When an O atom (bonded to 2 Ga and 1 Zn; 3.84 Å from the defect) at interstitial H (charge -1; as H on metal; nearest metals Ga at 1.5 Å, Ga at 2.5 Å, Ga at 2.8 Å, Ga at 3.0 Å and Ga at 3.1 Å) in amorphous Ga-Zn mixed oxide with a molar Ga-to-Zn ratio of 2:1 is calculated with r²SCAN (remark: not checked against measurements; a learned potential made the glass; usually not the lowest form at this charge; without the cell's charged background, about 0.2 eV higher per unit of positive charge; with the core hole its sign may differ), the initial-state O 1s core-level binding energy shift relative to the O average in the defect-free film is -0.09 eV and the ΔEB(O 1s, initial state) with respect to the same site in the defect-free cell is 0.04 eV.
We ran LAK on r2SCAN geometries on bulk InSb (F-43m) in which 6.25% of the antimony sites are occupied by germanium (impurity density 9.0×10²⁰ cm⁻³) (regular array of uncharged dopant atoms, r2SCAN+rVV10-optimized cell of the undoped host, spin-orbit effects omitted) (remark: not checked against measurements) and found that its M_rms·V_cell for dopant scattering of holes (q = 0.68 Å⁻¹, states 0.27 eV from Ev) is 57 eV Å³.
When the recoil ejection of AlF from the surface of OH-bearing amorphous Al₂O₃ in reconstructed form, with OH exchanged for F at 5.4 per nm² (collective kick of the AlF unit (shared ligands in) along the surface normal, outward, 3 Al–O and 1 F–Al bonds to the surface, Al at −2.24 Å relative to the highest atom, 1.11 nm² cell, 0 K) is calculated with r²SCAN (remark: a learned potential made the glass), the mean Bader charge on the bonded O neighbors before the kick is -1.65 e.
We ran rev-vdW-DF2 on the dissociation of adsorbed HCOOH into adsorbed HCOO and H on Mo(321) with 1.2 preadsorbed ethylbenzene molecules per nm² (1.67 nm² cell, PhEt: ethylbenzene) (remark: not checked against measurements) and found that its reaction energy at infinite separation of the adsorbed species is -1.36 eV.
We ran r2SCAN ΔSCF on r2SCAN+rVV10 geometries on a Cl atom (bonded to 2 In of the surface) of reacted SiH2Cl2 (split into ClH2Si (on O) and Cl (on In)) on pristine bixbyite-type In₂O₃(111) (surface concentration Γ = 0.56 nm⁻²) (remark: its lab check passed, but had no case like this; other products may be lower) and found that its BE(Cl 2p3/2) relative to E_vac of the surface prior to adsorption (single-line experimental calibration) is 203.38 eV.
We ran r2SCAN molecular dynamics on the B PKA in BN (boron nitride) (F-43m, cubic) (individual trajectory, 184-atom cell, T = 0 K, struck atom bound to 4 N atoms and given 39.1 eV of kinetic energy, directed about 3° from [111] and 3° from the direction of a bonding partner, N atom 1.6 Å forward along the recoil axis at a lateral offset of 0.1 Å) and found that its residual B vacancy count is 0.00, its residual N vacancy count is 1, its number of displaced atoms remaining (interstitial, off-site or antisite) is 2, its like-atom replacement count is 0.00 and its final PKA displacement is 0.1 Å.
We ran PBEsol on a perovskite SrZrO₃ supercell of 8 formula units with 2 Sr replaced by La and another 1 Sr removed (lowest-energy ordering sampled, stress-free Pm structure, pseudocubic axes labeled so that a ≤ b ≤ c) (remark: the same calculation in PBEsol on the r2SCAN+rVV10 structure missed its lab check) and found that its high-frequency dielectric constant along a is 4.72, its clamped-ion permittivity along the b axis is 4.71 and its high-frequency dielectric constant along c is 4.74.
We ran DD-PBE0 on HSE06 geometries on a nearest-neighbor Al_Ti–F_O pair in anatase (titanium dioxide) (q = +1, S = 1/2, approximately C1 symmetry) (remark: a lower, rearranged state exists) and found that its summed spin population Σρ(Al) is -0.01 electrons, its summed spin population Σρ(F) is 0.01 electrons, its summed spin population Σρ(O) is 1.04 electrons and its summed spin population Σρ(Ti) is -0.04 electrons.
We ran RPBE//r2SCAN+rVV10 on the etch step (*CH2)(*O)2SiF + CH3F(g) → (*CH2)(*O)SiF2 + *OCH3 (CH3F breaking the Si-O back bond; CH2 in place of one of the site's O neighbours) on α-cristobalite SiO2(101) with 4.9 single silanols per nm² (1.63 nm² cell) (remark: not checked against measurements) and found that its E_ads of the reactant (negative if bound) is -0.06 eV, its relative energy of the product (separated reactants = 0) is 1.67 eV and its reaction energy from separated reactants to product at the most favorable site found is 1.23 eV.
We ran RPBE-D3(0) on r2SCAN+rVV10 geometries on one P atom on free-standing pristine monolayer 1H-WSe2 (at the transition state for passing through) (remark: bonds of the sheet break open) and found that its total spin magnetic moment is 1 μB.
We ran ωB97M-V//ωB97X-D3(BJ) on the gas-phase dissociative electron attachment e⁻ + Mo(vtms)(CO)5 → Mo(vtms)(CO)4⁻ + CO (vtms: vinyltrimethylsilane) (remark: not checked against measurements) and found that its thermodynamic threshold (T = 0 K) is -0.21 eV.
We ran HISS on an interstitial N atom close to the interface between SiO₂ and Si(001) (model no. 2) (1.3 Å on the Si side of interface 1, coordinated by 3 Si at charge +1 and by 3 Si at charge -1) (remark: one site in one model; shallow levels aren't counted; includes a wider rearrangement of the stack; the defect moves or rebonds away from this site) and found that its stable charge state q for EF = EV (Si) is 1 e and its charge state of lowest formation energy at the Si conduction band minimum is -1 e.
When a nearest-neighbor Hᵢ–Hᵢ pair in cubic yttrium oxide (Ia-3, cubic) (charge -1, spin 1/2, about C3 symmetry, nucleus: Y with 6 O at 2.26 to 2.32 Å and 1 H at 2.46 Å, 2.46 Å from the atom with the most spin, mean of 3 alike) is calculated with HSE06 (remark: this charge is never the stable one), the Voronoi atomic spin population ρ is -0.003 electrons, the net s-electron spin within the atom's projector augmented-wave sphere is -0.002 electrons, the spin-up minus spin-down p occupation in the atom's PAW sphere is -0.003 electrons, the atomic d spin population ρd (PAW sphere) is -0.003 electrons and the f-orbital spin population in the atom's PAW sphere is 0.003 electrons.
When the elementary step CH₃CH₂C(O)CHCCCH* + O* → CH₂CH₂C(O)CHCCCH* + OH* on Ir(100) is calculated with optB88-vdW//rev-vdW-DF2 (remark: the same calculation in rev-vdW-DF2 missed its lab check; a lower path, on which other bonds change too, may exist), the ΔE‡ from the separately adsorbed reactants is 1.43 eV.
When rutile TiO₂ with 2 Ti replaced by Al and 1 by Mo in a supercell of 16 formula units (most stable configuration found, cell and ions fully relaxed, Cm symmetry) is calculated with r2SCAN+rVV10 (remark: not checked against measurements), the effective coordination number (ECoN) of Al is 6, the largest aluminum shift from the ideal position is 0.05 Å, the average Mo bond length is 1.903 Å, the shortest nearest-neighbour bond length at Mo sites is 1.827 Å, the effective coordination number (ECoN) of Mo is 5.7 and the largest molybdenum shift from the ideal position is 0.09 Å.
When Ti on Hf's site in HfZrO4 (Pc) (net spin 1 μB at charge +1 and 0 μB at charge 0) is calculated with HISS + one-dimensional multiphonon theory with HSE06 coupling (remark: the same atoms are lower as another defect; the carrier changes its orbital on the way; the host also self-traps holes; from an extrapolated curve; near or past the s-wave limit, so it only shows fast capture; such values missed their lab check badly, and real capture can be far faster), the direct multiphonon hole capture cross-section at 300 K, charge state 0 is 2e-14 cm².
When a free-standing (-111) film of 6 cation layers cut from monoclinic (P21/c) HfO2 (2×1 cell, bare, doped with 2 Y for Hf and 1 O vacancy per 87 Å² cell, dopants in the outermost cation layer) is calculated with PBEsol on r2SCAN+rVV10 geometries (remark: not checked against measurements), the dopant solution energy (bixbyite Y₂O₃ consumed, monoclinic HfO₂ formed) is -0.421 eV per Y and the ΔE_vac(doped) − ΔE_vac(undoped) with ΔE_vac taken as dopant-side face minus far face is -0.52 eV.
When a C atom (bonded to H and 2 C, and to Ga of the surface) of intact adsorbed Pt(MeCp)Me3 on bare GaAs(110) (coverage 0.74 per nm²) is calculated with r2SCAN+rVV10 (remark: partly dissociated, with a bond stretched by over 18%), the d(C–H) is 1.09 Å, the length of the shortest carbon–carbon bond is 1.43 Å, the largest bonded C–C distance is 1.48 Å, the adsorbate–substrate bond distance d(C–Ga) is 2.15 Å and the height relative to the topmost heavy atom of the surface before adsorption is 1.4 Å.
We ran r²SCAN on F-doped anatase TiO₂ (I41/amd) with 1.56% of the O sites substituted (9.1×10²⁰ cm⁻³) (regularly spaced neutral dopants, constrained to the pristine r2SCAN cell, no SO coupling) (remark: the same calculation in HSE06 missed its lab check) and found that its Fermi energy referenced to the VBM is 2.933 eV, its electron conductivity effective mass is 0.901 m_e and its unscreened plasma energy ħω_p is 1.18 eV.
We ran PBEsol ΔSCF on HSE06 geometries on an O atom (bonded to 2 Si at 1.62 to 1.67 Å with an angle of 119°; 3.1 Å from the defect's centre; 0.4 Å into the amorphous SiO2 from the interface) at a Ge dangling bond (backed by two Si and one Ge) (charge 0; spin moment 1 μB; 1.4 Å into the Si0.25Ge0.75 from the interface) in a stack of SiO₂/relaxed Si₀.₂₅Ge₀.₇₅(001) (remark: atoms' shifts narrowly missed their lab check; one small model of the interface; the alloy is an ordered stand-in; the mean of any spin-split line) and found that its defect-induced shift in the O 1s binding energy of the same atom is -0.05 eV.
We ran r2SCAN on HSE06 geometries on a nearest-neighbor Ca_Ga–Hf_Ga pair in beta-gallium oxide (charge +1, spin 1/2, on the Ga site with 6 O at a mean 2.00 Å and the Ga site with 6 O at a mean 2.00 Å, about C1 symmetry, nucleus: Ga with 6 O at 1.93 to 2.07 Å, 2.07 Å from the atom with the most spin) (remark: the isotropic part lacks core polarization; in a test radical the isotropic part was over 25% off the all-electron value) and found that its gallium-69 contact hyperfine constant is -43.6 MHz and its dipolar hyperfine coupling T(⁶⁹Ga) (A∥ = A_iso + 2T) is -0.63 MHz.
We ran RPBE//r2SCAN+rVV10 on the etch step *RuBr + *Br → RuBr2(g) (the Ru is an adatom, and takes Br from the terrace) on Ru(10-10) with 1.1 Br/nm² on the terrace (0.92 nm² supercell) (remark: not checked against measurements; a structure isn't fully relaxed; its electronic state is in doubt; r2SCAN+rVV10's magnetism here may be an artefact; the open-shell product is less sure) and found that its E_des(product) is 4.92 eV.
When a Ga atom (bonded to 4 O at 1.83 to 1.90 Å) in amorphous In-Ga-Zn oxide (In:Ga:Zn = 2:3:1) (defect-free, quenched sample 6) is calculated with HSE06 on r2SCAN geometries (remark: such values missed their lab check; a learned potential made the glass; the sign means little, as η is near 1), the gallium-71 quadrupolar coupling C_Q is -15.5 MHz.
When an O atom (bonded to 1 In and 3 Zn; 3.79 Å from the defect) at an O vacancy holding one H (charge -1; as H on metal; the missing O was bonded to 2 In and 2 Zn; nearest metals Zn at 2.1 Å, In at 2.2 Å, In at 2.3 Å, Zn at 2.8 Å and Zn at 3.0 Å) in amorphous In-Zn oxide (In:Zn = 1:3) is calculated with HSE06 on r2SCAN geometries (remark: such values missed their lab check; a learned potential made the glass; it may ionize in a larger cell; metals trap two of the electrons, and in HSE06 such forms are almost never as stable as charge +1; the sign means little, as η is near 1), the oxygen-17 quadrupolar coupling C_Q is -3.92 MHz.